When subsurface N_i beneath Ni/Si-terminated NiSi(111) (axes b < a < c, 1.3 N atoms/nm², most stable site up to 2.15 Å deep) is calculated with rev-vdW-DF2, the N vibrational frequency (lowest of three modes, frozen lattice) is 469 cm⁻¹, the N vib. freq. (fixed host, 2nd highest of 3 modes) is 661 cm⁻¹ and the ν$_{max}$(N) (highest of 3 modes, fixed host) is 702 cm⁻¹. We ran optB88-vdW//rev-vdW-DF2 on the loss of one H atom from adsorbed Ti(NH$_{3}$)Cl$_{3}$ to the N/Ti-terminated TiN(100) surface, leaving Ti(NH$_{2}$)Cl$_{3}$* and H* (remark: this method puts whole depositions too far uphill) and found that its energy of reaction with all species adsorbed separately is -0.70 eV.